First-principles data

rutile TiO₂ with 1 O replaced by N and 1 by F in a supercell of 8 formula units (most stable configuration found, cell and ions fully relaxed, Cm symmetry) was studied in r2SCAN+rVV10 (remark: not checked against measurements), where its maximum fluorine offset with respect to its site in the ideal structure equals 0.06 Å.